First-principles data

transition-state theory with Eckart tunneling on r2SCAN-D4//ωB97X-D3(BJ) predicts that the gas-phase protolysis SnCl2I2 + HI → SnClI3 + HCl (remark: the same calculation in ωB97M-V missed its lab check on rates) has a log10 of the rate constant in cm³ molecule⁻¹ s⁻¹ (100 °C, high-pressure limit) of -21.6, a log10 of the rate constant in cm³ molecule⁻¹ s⁻¹ (200 °C, high-pressure limit) of -20.0, a log10 of the rate constant in cm³ molecule⁻¹ s⁻¹ (300 °C, high-pressure limit) of -18.8 and a log10 of the rate constant in cm³ molecule⁻¹ s⁻¹ (400 °C, high-pressure limit) of -18.0.
r2SCAN with a full core hole gives an O atom (neighbours Ga at 1.82 Å (which has 4 O), Zn at 1.97 Å (4 O), In at 2.07 Å (5 O)) in amorphous 3:2:1 indium-gallium-zinc oxide (non-defective cell, melt-quench realization 2, spectrum broadened by 1 eV, photon energies calibrated using the experimental ZnO peak) (remark: not checked against measurements; a learned potential made the glass) a peak cross-section of the O K-edge absorption (1st of 2 peaks) of 1.17 Mb and a peak cross-section of the O K-edge absorption (2nd of 2 peaks) of 0.36 Mb.
PBEsol on HSE06 geometries predicts that Mo on Si's site in 4H-SiC (P63mc) (4H polytype, charge -1, spin 3/2, on the quasi-cubic site of Si, about Cs symmetry, nucleus: Si with 4 C at 1.85 to 1.91 Å, 3.06 Å from the atom with the most spin, mean of 3 alike) has a net spin on the atom (in its Voronoi cell) of 0.023 electrons.
r2SCAN meta-GGA predicts that an O atom (neighbours Ga at 1.87 Å (which has 4 O), Ga at 1.88 Å (4 O), In at 2.16 Å (5 O); 2.72 Å from the defect) at an O vacancy (charge +2; the missing O was bonded to 2 In and 1 Ga; nearest metals In at 2.2 Å, Ga at 2.8 Å, In at 3.0 Å, Zn at 3.2 Å and Ga at 3.3 Å) in amorphous 1:3:2 indium-gallium-zinc oxide (remark: such values missed their lab check; a learned potential made the glass) has a quadrupole coupling C_Q of ¹⁷O of 6.62 MHz and a field-gradient asymmetry η of 0.17.
r2SCAN+rVV10 gives F-covered Rh(100) at a coverage of 27.9 F atoms/nm², starting from the clean surface (surface unit cell of 1.15 nm²) (remark: a rebuilt layer, which a real surface needn't reach; its electronic state is in doubt; r2SCAN+rVV10's magnetism here may be an artefact) a mean Bader charge (added F bonded to 2 Rh) of -0.57 e and a mean F-Rh bond length (added F bonded to 2 Rh) of 2.025 Å.
rev-vdW-DF2 gives the band of the bend of OH bonded to two Hf (the 2nd highest in wavenumber of 5 such; one mode per cell) at the reacting site after the step O-H* + O-HfCl3* → (O)2HfCl2* + HCl (earlier: HfCl4 binds at O-H and loses Cl as HCl) on amorphous HfO2 surface carrying 6.7 × 10¹⁴ OH/cm² (1.2 nm² supercell) (remark: not checked against measurements; one small patch, and a learned potential made the glass; the product may have lower forms) an infrared intensity (per cell, field normal to the surface) of 1.7 km/mol.
r2SCAN+rVV10//rev-vdW-DF2 predicts that OOH adsorbed on Ru(0001) precovered with 3.1 Me-amd per nm² (1.59 nm² cell, Me-amd: N,N'-dimethylacetamidinate) (remark: the same calculation in rev-vdW-DF2 missed its lab check on clean surfaces; an adsorbed state may be short-lived) has a formation energy (against H2O(g) and H2(g)) of 3.02 eV.
rev-vdW-DF2 predicts that H loss from SiH3CH3* to give SiH2CH3* and H* on the Si-terminated (111) facet of C54-type TiSi2 already carrying 8.8 Si adatoms per nm² (1.36 nm² surface supercell) (remark: not checked against measurements) has a reaction energy (each species adsorbed separately) of -0.61 eV.
LAK on r2SCAN geometries gives an O atom (bonded to 2 In and 2 Ga; 2.92 Å from the defect) at an O vacancy with one H 2.4 Å away (charge -1; as H on metal; the missing O was bonded to 3 Ga; the metals nearest to the vacant site are Ga at 1.4 Å, Zn at 2.0 Å, Ga at 2.3 Å, Zn at 3.0 Å and Ga at 3.2 Å) in amorphous In-Ga-Zn oxide (In:Ga:Zn = 1:2:1) (remark: such values missed their lab check; a learned potential made the glass; metals trap two of the electrons, and in HSE06 such forms are almost never as stable as charge +1) a quadrupole coupling C_Q of ¹⁷O of 2.17 MHz.
r2SCAN meta-GGA predicts that W_Ga+H near the a-SiO2/a-InGaZnO4 interface (model 2) (in the amorphous InGaZnO4, 1.8 Å away from interface 1) (remark: one site in one model; a metastable level in HSE06; the glass itself may hold the carrier; the passivant doesn't stay bonded at the defect; includes a wider rearrangement of the stack; an unsure charge correction; not checked against measurements) has a transition level above valence band of amorphous InGaZnO4 (+3/+2) of 1.49 eV.
HSE06 hybrid DFT gives Al replacing Hf complexed with La replacing Zr in ordered Hf0.5Zr0.5O2 (Pc) (polar orthorhombic phase, Hf and Zr in alternate (001) planes, charge -1, spin 1/2, about C1 symmetry, nucleus: O with 1 Al at 1.87 Å, 1 O at 2.11 Å, 1 Zr at 2.14 Å and 1 La at 2.50 Å, with the most spin) (remark: this charge is never the stable one) a principal ¹⁷O hyperfine value (smallest in size) of 18.8 MHz, a principal ¹⁷O hyperfine value (middle in size) of 20.7 MHz, a principal ¹⁷O hyperfine value (largest in size) of -217 MHz and a core-polarization part of the isotropic ¹⁷O hyperfine coupling of 68.1 MHz.
transition-state theory on HSE06-D3(BJ)//r2SCAN+rVV10 with a ωB97M-V cluster correction predicts that the reaction Si-N-H* + AlCl3 → Si-N-AlCl2* + HCl (next cycle's ligand exchange; following N-H* + SiCl4 → N-SiCl3* + HCl and then N-SiCl3* + NH3 → N-SiCl2(NH2)* + HCl and then N-SiCl2(NH2)* + NH3 → N-SiCl(NH2)2* + HCl and then N-SiCl(NH2)2* + NH3 → N-Si(NH2)3* + HCl; the grafted Si is bonded to one NH of the surface) on β-Si3N4(0001) surface with 6.0 NH2/nm² and 6.0 NH/nm² (1.50 nm² surface cell) (remark: r2SCAN+rVV10 missed its lab check on barriers; the products lie above the transition state) has a log10 of the rate constant of crossing the barrier in s⁻¹ (from the adsorbed state, 100 °C) of 1.3, a log10 of the rate constant of crossing the barrier in s⁻¹ (from the adsorbed state, 200 °C) of 3.6, a log10 of the rate constant of crossing the barrier in s⁻¹ (from the adsorbed state, 300 °C) of 5.1 and a log10 of the rate constant of crossing the barrier in s⁻¹ (from the adsorbed state, 400 °C) of 6.2.
r2SCAN+rVV10 predicts that a C atom (in a molecule with no bond to the surface; bonded to 4 C) of intact adsorbed tBuCOOH on hydroxylated α-Al2O3 (0001) facet with bridge-bonded OH at a surface concentration of 15.3/nm² (surface coverage 0.73 nm⁻²) has a shortest bond length C-C of 1.52 Å, a longest bond length C-C of 1.54 Å and a height above the adsorbate-free surface's top heavy atom of 4.1 Å.
r2SCAN+rVV10 gives polar orthorhombic (Pca21) HfO2 with Sr on 6.25% of the cation sites and Mo on 6.25% of the cation sites (stress-free, one quasi-random Hf28Sr2Mo2O64 cell, single domain, axis 1 the long one and 3 along the polarization as counted from fluorite) (remark: not checked against measurements; uncertain, as one strain is very soft) a piezoelectric constant d33 of -2.9 pm/V, a piezoelectric constant d31 of -6.2 pm/V, a piezoelectric constant d32 of -1.8 pm/V, a piezoelectric constant d15 of -3.6 pm/V and a piezoelectric constant d24 of 8.5 pm/V.
HSE06 on r2SCAN geometries gives an O atom (bonded to 2 In and 1 Ga at 1.86 to 2.16 Å) in amorphous 2:3:1 indium-gallium-zinc oxide (melt-quench model no. 6, without defects) (remark: such values missed their lab check; a learned potential made the glass) a quadrupole coupling C_Q of ¹⁷O of 3.42 MHz.
r2SCAN meta-GGA gives an In atom (bonded to 5 O; 3.20 Å from the defect) at an O vacancy (charge +2; the missing O was bonded to 2 In and 1 Ga; nearest metals Ga at 2.1 Å, In at 2.3 Å, In at 3.2 Å, In at 3.2 Å and Zn at 4.0 Å) in low-density a-InGaZnO4 (ρ = 4.75 g/cm³) (remark: such values missed their lab check, which had only other elements; a learned potential made the glass; includes a lasting rearrangement of the glass) a quadrupole coupling C_Q of ¹¹⁵In of -255 MHz and a field-gradient asymmetry η of 0.85.
r2SCAN meta-GGA predicts that MgZnO2:Ta (space group Pmc2₁) with Ta substituting 6.25% of Mg, [Ta_Mg] = 1.3×10²¹ cm⁻³ (ordered alloy, periodic array of neutral dopants, at the undoped r2SCAN lattice, site symmetry 1, no spin-orbit coupling) (remark: the same calculation in HSE06 missed its lab check; another form is close in energy, and other methods may prefer it) has a rise of the absorption edge (undoped host with as many electrons in rigid bands) of 1.109 eV, an optical effective mass (undoped host with as many electrons in rigid bands) of 0.506 m_e and a unscreened plasma energy (undoped host with as many electrons in rigid bands) of 1.90 eV.
r2SCAN+rVV10 gives the band of the Si-O stretch of O bonded to Hf and Si (one mode per cell) at the reacting site after the step Hf-O-H* + GaMe3 → Hf-O-GaMe2* + CH4 (earlier: HfCl4 binds at O-H and loses Cl as HCl, then H2O replaces the grafted group's Cl with OH, releasing HCl (three times)) on α-cristobalite SiO2(101) surface with 4.9 single silanol groups per nm² (1.6 nm² supercell) (remark: such values missed their lab check in r2SCAN+rVV10; the product may have lower forms) a harmonic wavenumber of 1036 cm-1 and a harmonic wavenumber with D in place of H of 1035 cm-1.
detailed balance with unit sticking on r2SCAN+rVV10//rev-vdW-DF2 gives AlHI2 on Al/Cu-terminated θ-CuAl2(101) (remark: the same calculation in rev-vdW-DF2 missed its lab check on binding energies) a log10 of the desorption rate constant in s⁻¹ (200 °C) of -4.1, a log10 of the desorption rate constant in s⁻¹ (300 °C) of -0.5 and a log10 of the desorption rate constant in s⁻¹ (400 °C) of 2.0.
RPBE//rev-vdW-DF2 predicts that SiClF3/HfSi(210) (Si termination, lattice parameters b < c < a) (remark: the same calculation in rev-vdW-DF2 missed its lab check) has an adsorption energy (negative if bound) of 0.11 eV and a formation energy (against HF(g), SiH4(g), HCl(g) and H2(g)) of -4.05 eV.
HSE06 ΔSCF on r2SCAN+rVV10 geometries gives a C atom (in C5H7O2; bonded to O and 2 C; one of 2 alike) of reacted acetylacetone (enol) (split into C5H7O2 (on Zn) and H (on O)) on (0001)-oriented wurtzite-phase ZnO, surface-hydroxylated to 5.6 bridging OH groups/nm² (surface coverage 0.92 nm⁻²) (remark: not checked against measurements; the slab has an unscreened polarization field; other products may be lower; less sure, as electrons probably drifted into a level that the hole pulls down) a core-level C 1s binding-energy shift (relative to C bonded to O and 2 C in gaseous Hacac, C-O 1.25 Å, C-C 1.43 to 1.50 Å) of -2.33 eV.
optB88-vdW//rev-vdW-DF2 gives adsorbed AlH(CH3)F on Al/Ru-terminated RuAl(110) (remark: the same calculation in rev-vdW-DF2 missed its lab check on binding energies; some starts fell apart, so it may be short-lived) a harmonic free energy of adsorption at 10 Pa (200 °C) of -1.40 eV, a harmonic free energy of adsorption at 10 Pa (300 °C) of -1.14 eV and a harmonic free energy of adsorption at 10 Pa (400 °C) of -0.88 eV.
HSE06 on r2SCAN geometries gives an O atom (bonded to 2 In and 2 Zn; 3.12 Å from the defect) at an O vacancy holding one H (charge +1; as H on metal; the missing O was bonded to 1 In, 1 Ga and 2 Zn; nearest metals Ga at 1.8 Å, Zn at 2.0 Å, In at 2.5 Å, Zn at 2.6 Å and Ga at 3.2 Å) in amorphous 1:1:4 indium-gallium-zinc oxide (remark: such values missed their lab check; a learned potential made the glass; the sign means little, as η is near 1) a quadrupole coupling C_Q of ¹⁷O of 2.47 MHz.
HSE06 hybrid DFT predicts that Hf replacing Al complexed with Hf replacing Al in AlN (charge -1, spin 1/2, about Cs symmetry, nucleus: Al with 4 N at 1.77 to 1.90 Å, 3.32 Å from the atom with the most spin) (remark: the isotropic part lacks core polarization) has a principal ²⁷Al hyperfine value (smallest in size) of 37.2 MHz, a principal ²⁷Al hyperfine value (middle in size) of 37.4 MHz and a principal ²⁷Al hyperfine value (largest in size) of 44.8 MHz.
ωB97X-D3(BJ) gives the gas-phase oxidative addition Pt(CH3)2(CO)2 + HI → PtH(CH3)2I(CO)2 (remark: the path may end in a higher isomer of the product) a Hirshfeld charge on the Pt in the product of 0.39 e.
r2SCAN+rVV10 gives GaN in the flat-layer P6_3/mmc-type hexagonal structure (planarity imposed), with Zn on 8.33% and Si on 8.33% of cation sites (pinned to the wurtzite polymorph's (0001) surface mesh, biaxial in-plane strain of 0%, cation disorder from a single Ga40Zn4Si4N48 SQS) an effective coordination number of N of 3.1 and a mean bond length of N of 1.841 Å.
r2SCAN+rVV10 gives the reaction Si-H + CH3OH → Si-OCH3 + H2 of one molecule with one Si-H bond in hydrogenated amorphous silicon (a-Si:H) containing 10% hydrogen (H12Si108 supercell) (one 1.5 Å target bond screened for a low TS, attacked Si coordinated by H (1.50 Å), Si (2.35 Å), Si (2.45 Å) and Si (2.49 Å), leaving H coordinated by 1 Si) (remark: barely checked against measurements; a learned potential made the glass; other bonds change too; some cells of the glass have a lower form; probably about 0.2 eV too low, to judge by coupled cluster on molecules; counted from a lower form of the glass) a transition-state energy (relative to the free gas and the empty glass) of 1.21 eV.
r2SCAN ΔSCF on r2SCAN+rVV10 geometries predicts that a Hf atom (bonded to 4 Cl, and to Si of the surface) of intact adsorbed HfCl4 on bare silicon (111) in the adatom and rest-atom (2×2) reconstruction (surface coverage 0.65 nm⁻²) (remark: its lab check passed, but had no case like this; the real surface's full reconstruction is left out; partly dissociated, with a bond stretched by over 18%; its calibration, in a metal, may not carry over; at best metastable, as a reacted form is lower; less sure, as electrons probably drifted into a level that the hole pulls down; less sure for a transition metal in a compound) has a core-level Hf 4f7/2 binding energy (from the vacuum level of the adsorbate-free surface, calibrated to one measured line) of 21.72 eV.
r2SCAN on r2SCAN+rVV10 geometries gives an O atom (bonded to C; O-C 1.14 Å; one of 5 alike) of intact adsorbed dicobalt hexacarbonyl tert-butylacetylene on pristine p(2×2)-reconstructed Ge(100) with buckled dimers (surface coverage 0.78 nm⁻²) (remark: partly dissociated, with a bond stretched by over 18%) a Bader charge of O (ground state) of -1.15 e and a range of the initial-state O 1s shifts over the like atoms (highest less lowest) of 0.60 eV.
PBEsol on HSE06 geometries gives interstitial O complexed with interstitial O in hexagonal La2O3 (charge -1, spin 1/2, about C1 symmetry, nucleus: La with 8 O at 2.34 to 2.87 Å, 2.71 Å from the atom with the most spin) (remark: this charge is never the stable one; the isotropic part lacks core polarization) an isotropic ¹³⁹La hyperfine coupling a of -17.8 MHz and an axial ¹³⁹La hyperfine coupling b (A∥ = a + 2b) of 1.91 MHz.
r2SCAN with a full core hole gives an O atom (neighbours Ga at 1.84 Å (which has 5 O), Ga at 1.93 Å (6 O), Zn at 2.05 Å (4 O), Zn at 2.11 Å (4 O)) in a-Ga-Zn-O (cation ratio Ga:Zn = 1:2) (non-defective cell, melt-quench realization 5, spectrum broadened by 1 eV, photon energies calibrated using the experimental ZnO peak) (remark: such values missed their lab check; a learned potential made the glass) an onset of the O K-edge absorption (where the cross-section reaches 0.25 Mb) of 532.47 eV, a centroid of the O K-edge absorption (over 528 to 548 eV) of 539.37 eV, a peak energy of the O K-edge absorption (1st of 4 peaks) of 534.7 eV, a peak energy of the O K-edge absorption (2nd of 4 peaks) of 539.5 eV, a peak energy of the O K-edge absorption (3rd of 4 peaks) of 542.1 eV and a peak energy of the O K-edge absorption (4th of 4 peaks) of 546.0 eV.
HSE06 hybrid DFT predicts that Mg replacing Ga complexed with Zn replacing Ga in GaP (charge -1, spin 1/2, about Cs symmetry, nucleus: P with 2 Ga at 2.32 Å, 1 Zn at 2.36 Å and 1 Mg at 2.52 Å, with the most spin) (remark: probably depends on the cell's size; the isotropic part lacks core polarization) has an isotropic ³¹P hyperfine coupling a of 61.0 MHz and an axial ³¹P hyperfine coupling b (A∥ = a + 2b) of 117 MHz.